DFT results

tetragonal Al$_3$Co$_2$ (space group I4/mmm, tetragonal) by r²SCAN → transverse speed of sound in a polycrystal 4.107 km/s, elastic Debye temperature 590.8 K
orthorhombic FeGa$_{12}$Ni$_3$ (space group Amm2, orthorhombic) by MACE-MPA-0 (machine-learned potential) → transverse speed of sound in a polycrystal 2.390 km/s, elastic Debye temperature 313.7 K
monoclinic GeNi$_3$Sc$_2$Sn (space group Pm, monoclinic) by MACE-MPA-0 (machine-learned potential) → transverse speed of sound in a polycrystal 2.789 km/s, elastic Debye temperature 368.1 K
Ti8Ta4CoNi3 (space group I4/mmm) by MACE-MPA-0 (machine-learned potential) → transverse speed of sound in a polycrystal 1.997 km/s, elastic Debye temperature 269.7 K
tetragonal CuEu$_4$Ga$_8$Zn$_7$ (space group I-42m, tetragonal) by PET-OMat-S (machine-learned potential) (remark: not the ground state) → transverse speed of sound in a polycrystal 1.852 km/s, elastic Debye temperature 227.9 K
Fe5Pt2PdNi2 (space group P4/mmm) by PBEsol → transverse speed of sound in a polycrystal 2.970 km/s, elastic Debye temperature 426.4 K
monoclinic C$_2$F$_4$LuSc$_3$ (space group Cm, monoclinic) by r²SCAN (remark: doubtful: it relaxed to a cell whose proportions differ from the given one's by over 8%) → transverse speed of sound in a polycrystal 3.415 km/s, elastic Debye temperature 482.9 K
orthorhombic Ge$_4$Ta$_2$TiZr$_3$ (space group Amm2, orthorhombic) by r²SCAN → transverse speed of sound in a polycrystal 3.288 km/s, elastic Debye temperature 415.6 K
FeCo5Ga4 (space group P4/mmm) by PBEsol → transverse speed of sound in a polycrystal 3.000 km/s, elastic Debye temperature 444.6 K
Sc4Cu3Ag3 (space group Amm2) by r²SCAN → transverse speed of sound in a polycrystal 2.328 km/s, elastic Debye temperature 299.7 K
orthorhombic CsH$_3$Na$_2$ (space group Immm, orthorhombic) by PBEsol → transverse speed of sound in a polycrystal 2.099 km/s, elastic Debye temperature 258.6 K
monoclinic GeSi$_2$Y$_6$Zn$_3$ (space group C2/m, monoclinic) by PET-OMat-S (machine-learned potential) → transverse speed of sound in a polycrystal 2.143 km/s, elastic Debye temperature 255.0 K